Simulation summary

1. Ca4Cu3AuGa2 (Cm): BEEF-vdW volume 22.3 Å³ per atom